DFT results

According to LAK on r2SCAN geometries, an O atom (bonded to 1 In and 2 Ga; to 1 In, 2 Ga and 1 Zn without the defect; 3.37 Å from the defect) at interstitial H (charge -1; as H on metal; nearest metals Zn at 1.7 Å, In at 1.8 Å, In at 2.8 Å, Ga at 3.3 Å and Zn at 3.5 Å) in InGaZnO$_4$ quenched into the amorphous state at 3 K ps⁻¹ (remark: such values missed their lab check; a learned potential made the glass; usually not the lowest form at this charge) has a C_Q(¹⁷O) of 5.59 MHz.
According to LAK on r2SCAN geometries, an O atom (bonded to 1 In and 2 Ga; 3.56 Å from the defect) at interstitial H (charge -1; as H on metal; nearest metals Ga at 1.6 Å, Ga at 2.4 Å, Zn at 2.5 Å, Zn at 3.0 Å and In at 3.5 Å) in a-In–Ga–Zn–O with cation ratio In:Ga:Zn = 2:2:1 (remark: such values missed their lab check; a learned potential made the glass; usually not the lowest form at this charge; includes a lasting rearrangement of the glass) has a C_Q(¹⁷O) of 5.73 MHz.
At the DFT (r2SCAN) level, an O atom (bonded to 1 In, 1 Ga and 1 Zn; 3.05 Å from the defect) at an O vacancy (charge 0; the missing O was bonded to 1 In and 2 Ga; nearest metals Ga at 1.6 Å, Ga at 1.6 Å, In at 2.1 Å, Zn at 3.2 Å and In at 3.2 Å) in a-In–Ga–Zn–O with cation ratio In:Ga:Zn = 2:1:1 (remark: such values missed their lab check; a learned potential made the glass) shows a C_Q(¹⁷O) of 5.75 MHz and an asymmetry parameter of the nuclear quadrupole interaction of 0.54.
At the LAK on r2SCAN geometries level, an O atom (bonded to 4 Zn at 1.92 to 2.09 Å) in a-In–Ga–Zn–O with cation ratio In:Ga:Zn = 1:1:2 (pristine structure from quench run 2) (remark: such values missed their lab check; a learned potential made the glass) shows a C_Q(¹⁷O) of 2.24 MHz.